DFT results

We ran WC on In₃GaScAlN₆ (Cm, No. 8) (remark: doubtful: it includes the strain energy of another functional's geometry) and found that its ΔH_mix relative to In₃GaAl₂N₆ (Cm) and In₃GaSc₂N₆ (Cm) is 0.005 meV/atom.